| crystal | case | method | remark | result |
|---|---|---|---|---|
| bare CoSi2(111), ending in a Si-Co-Si trilayer | reaction C4H9S* → C4H8 + SH* at a full inhibitor layer of butanethiol (bound by BuSH → C4H9S* + H*; 3.6 per nm²), 1.10 nm² cell | r2SCAN+rVV10 | - | product-state length of the newly formed H–S bond 1.36 angstrom |
| W(110) (clean surface) | reaction Ta(NMe2)5 → Ta(NMe2)4* + NMe2* (Ta(NMe2)5 = pentakis(dimethylamido)tantalum) at a full inhibitor layer of butanethiol (bound by BuSH → C4H9S* + ½ H2; 6.1 per nm²), 1.48 nm² cell, gas at 10 Pa | transition-state theory on rev-vdW-DF2//r2SCAN+rVV10 | not checked against measurements; a surface atom is drawn up, over an unknown barrier; from a constrained structure, not a true saddle; its electronic state is in doubt; the final products' energy is unknown; with estimated vibrations | log10 of the net rate per site in s⁻¹ at 150 °C, ignoring competing reactions -130.4; log10 of the net rate per site in s⁻¹ at 250 °C, ignoring competing reactions -106.6; log10 of the net rate per site in s⁻¹ at 350 °C, ignoring competing reactions -90.5 |
| Ru(0001) (clean surface) | tris(acetylacetonato)ruthenium adsorbed on a full inhibitor layer of acetic acid (bound by AcOH → C2H3O2* + ½ H2; 7.6 per nm²), 1.57 nm² cell | transition-state theory on optB88-vdW//r2SCAN+rVV10 | not checked against measurements; with estimated vibrations | log10[k_des,mol (s⁻¹)] at 150 °C 10.5; log10[k_des,mol (s⁻¹)] at 250 °C 12.3 |
| α-cristobalite SiO2(101) surface with 4.9 Si-H groups per nm² | (1-ethyl-1,4-cyclohexadiene)(ethylbenzene)ruthenium adsorbed, 1.63 nm² cell | r2SCAN+rVV10 | - | Δμ_z of the cell on adsorption, with z along the outward normal and positive meaning positive end outward -0.01 e Å; ZPVE contribution to the adsorption energy 0.01 eV; adsorption entropy from harmonic vibrational frequencies at 250 °C and 1 bar -188 J/(mol K) |
| amorphous HfO2 with 6.7 OH per nm² | reaction O-H* + HfCl4 → O-HfCl3* + HCl at a full inhibitor layer of isopropanol (bound by iPrOH + OH* → C3H7O* + H2O; 5.0 per nm²), 1.19 nm² cell | optB88-vdW//r2SCAN+rVV10 | not checked against measurements; from a constrained structure, not a true saddle; one patch of a glass that a learned potential made | transition-state energy relative to the separated reactants 1.81 eV; activation barrier relative to the adsorbed state 2.42 eV; ΔE_TS, inhibited minus uninhibited surface, each at its best site 3.30 eV |
| TiN(111), with a full layer of O in the places of the next N, and H on one O in three, carrying the product of Ru(chd)(CO)3 → Ru(chd)(CO)2* + CO | reaction Ru(chd)(CO)2* + H2 → RuH(CO)2(chd·H)* (and then RuC8H10O2 leaves to the gas), 0.93 nm² cell, gas at 10 Pa | transition-state theory on r2SCAN+rVV10 | not checked against measurements; a higher saddle may lie on the way; an unconfirmed saddle; from a constrained structure, not a true saddle | base-10 logarithm of the Arrhenius A factor for reaction from the adsorbed precursor state in s⁻¹ at 250 °C 11.9; log10 of the first-order rate constant for reaction of the adsorbed species, in s⁻¹, at 250 °C 6.3 |
| Cu(111) (clean surface) | reaction C8H20NSi* → CH2* + C7H18NSi* at a full inhibitor layer of butyl(dimethylamino)dimethylsilane (bound by SiMe2(nBu)(NMe2) → SiC8H20N* + ½ H2; 1.3 per nm²), 1.48 nm² cell | RPBE//r2SCAN+rVV10 | r2SCAN+rVV10 missed its lab check on layers' densities and losses; an unconfirmed saddle; other bonds change too; the saddle may be that of another motion | barrier height 1.70 eV |
| amorphous Al2O3 with 7.2 OH/nm² | reaction O-[C3H9Si]* + ZnEt2 → O-ZnEt* + [C3H9Si]Et (ZnEt2 = diethylzinc) at a full inhibitor layer of (dimethylamino)trimethylsilane (bound by SiMe3(NMe2) + H* → SiC3H9* + C2H7N; 2.7 per nm²), less one molecule per cell,, 1.11 nm² cell, gas at 10 Pa | transition-state theory on ωB97M-V//r2SCAN+rVV10 | not checked against measurements; one patch of a glass that a learned potential made; the slab has a lower form; with estimated vibrations | log10 of the net rate per site in s⁻¹ at 150 °C, ignoring competing reactions -16.8; log10 of the net rate per site in s⁻¹ at 250 °C, ignoring competing reactions -13.1; log10 of the net rate per site in s⁻¹ at 350 °C, ignoring competing reactions -11.2 |
| amorphous MoO3 with 4.1 OH per nm² (a model of molybdenum's native oxide), carrying the product of Ru(chd)(CO)3 → Ru(chd)(CO)2* + CO | reaction Ru(chd)(CO)2* + H2 → Ru(chd)(CO)(H2)* + CO, 1.46 nm² cell, gas at 10 Pa | transition-state theory on HSE06-D3(BJ)//r2SCAN+rVV10 | not checked against measurements; an approximate top, which may be no true saddle; its electronic state is in doubt; one patch of a glass that a learned potential made; the precursor's own reaction is doubtful; with estimated vibrations | log10 of the net rate per site in s⁻¹ at 150 °C, ignoring competing reactions -13.7; log10 of the net rate per site in s⁻¹ at 250 °C, ignoring competing reactions -10.6; log10 of the net rate per site in s⁻¹ at 350 °C, ignoring competing reactions -8.4; log10 of the net rate per site in s⁻¹ at 450 °C, ignoring competing reactions -6.9 |
| β-Si3N4(0001) with 6.0 Si-H and 6.0 NH per nm² | reaction Si-H* + Hf(NMe2)4 → Si-NMe2* + HfH(NMe2)3 (Hf(NMe2)4 = tetrakis(dimethylamido)hafnium), 1.50 nm² cell, gas at 10 Pa | transition-state theory on optB88-vdW//r2SCAN+rVV10 | r2SCAN+rVV10 missed its lab check on sticking probabilities; with estimated vibrations | log10 of the first-order rate constant for reaction of the adsorbed species, in s⁻¹, at 250 °C -3.3 |
| Mo(110) (clean surface) | reaction [C6H13S]* + MoO2Cl2 → Cl* + [C6H13S]MoO2Cl* at a full inhibitor layer of hexanethiol (bound by HexSH → C6H13S* + ½ H2; 5.9 per nm²), 1.54 nm² cell, gas at 10 Pa | transition-state theory on r2SCAN+rVV10 | not checked against measurements; from a constrained structure, not a true saddle; other bonds change too; the top may be a constrained point on the way into the layer; with estimated vibrations | base-10 logarithm of the Arrhenius A factor for reaction from the adsorbed precursor state in s⁻¹ at 400 °C 12.2; log10 of the first-order rate constant for reaction of the adsorbed species, in s⁻¹, at 400 °C -4.6 |
| Si0.5Ge0.5(100)-(2×1), with one H on each dimer atom versus methylated amorphous SiO2 (a model of SiOCH), with 2.8 Si-CH3 and 1.4 OH per nm² | initial uptake of tricarbonyl(2,3-dimethylbutadiene)ruthenium with no inhibitor, precursor at 10 Pa | transition-state theory on r2SCAN+rVV10 (no better than guessing on published processes) | this method missed its lab check on sticking probabilities; first steps on ideal surfaces, not a film's selectivity; one patch of a glass that a learned potential made; the slab may have a lower form; this approach missed its lab check on selectivity; uptake on H-terminated SiGe may be too low; uptake on SiOCH may be too low | log10 of the uptake rate on H-terminated SiGe over that on SiOCH at 150 °C -2.8 |
| amorphous RuO2 film on Ru(0001) bearing 3.8 OH/nm² (model of the native oxide on Ru) | reaction O-H* + hexyne → O-(hexyne·H)* (hexyne = 3-hexyne), 1.57 nm² cell | rev-vdW-DF2//r2SCAN+rVV10 | r2SCAN+rVV10 missed its lab check on barriers; a structure isn't fully relaxed; its electronic state is in doubt; one patch of a glass that a learned potential made; other bonds change too; the path was followed in a higher electronic state | activation barrier relative to the adsorbed state 1.44 eV; transition-state energy relative to the separated reactants 0.43 eV; greatest barrier out of a local minimum on the reaction path 1.65 eV |
| bare TaN(100) (cubic, distorted) | reaction Hf(NMe2)4 → C8H23HfN4* + H* (by C-H scission, on the surface's metal atoms; Hf(NMe2)4 = tetrakis(dimethylamido)hafnium), 1.54 nm² cell, gas at 10 Pa | transition-state theory on rev-vdW-DF2//r2SCAN+rVV10 | this method missed its lab check on sticking probabilities; a structure isn't fully relaxed; assumes that the H is carried off; includes a rearrangement of the surface; its electronic state is in doubt; the ideal slab's distortion is peculiar to this cell | log10 of the net rate per site in s⁻¹ at 150 °C, ignoring competing reactions 4.1; log10 of the net rate per site in s⁻¹ at 250 °C, ignoring competing reactions 4.1; log10 of the net rate per site in s⁻¹ at 350 °C, ignoring competing reactions 4.0; log10 of the net rate per site in s⁻¹ at 450 °C, ignoring competing reactions 4.0 |
| bare Rh(111) | reaction MoOCl4 → MoCl4* + O*, 0.99 nm² cell | RPBE//r2SCAN+rVV10 | not checked against measurements; its electronic state is in doubt; r2SCAN+rVV10's magnetism here may be an artefact | reaction energy from the separated reactants to the adsorbed products, with the surface annealed -0.71 eV |
| Ta(110) (clean surface) | full inhibitor layer of butanethiol (bound by BuSH → C4H9S* + ½ H2), 1.23 nm² cell, 5.7 molecules per nm² | r2SCAN+rVV10 | - | diameter of the largest gap after removing the most weakly bound molecule 1.8 angstrom; fraction of surface area covered by the molecules' vdW spheres 1; maximum gap diameter, d_max 0.2 angstrom; mean thickness of the molecular layer, from the surface to each molecule's top atom 7.7 angstrom |
| Co(0001) with 1 ML of H in fcc hollow sites | reaction Ru(EtCp)2 → Ru(EtCp)* + EtCp* (Ru(EtCp)2 = bis(ethylcyclopentadienyl)ruthenium), 0.84 nm² cell | optB88-vdW//r2SCAN+rVV10 | r2SCAN+rVV10 missed its lab check on barriers; a higher saddle may lie on the way; an unconfirmed saddle; crowded by its periodic images | activation barrier relative to the adsorbed state 2.17 eV |
| hydroxylated m-ZrO2(-111), bridging OH coverage 4.5 nm⁻² | reaction O-H* + Ru(EtCp)(dmpd) → O-Ru(dmpd)* + EtCpH (Ru(EtCp)(dmpd) = (2,4-dimethylpentadienyl)(ethylcyclopentadienyl)ruthenium), 1.33 nm² cell | r2SCAN+rVV10 | not checked against measurements | adsorbed-product state energy with respect to the isolated reactants 0.06 eV; net reaction energy with reactants and products at infinite separation 1.73 eV; energy of desorption of the volatile product 1.67 eV |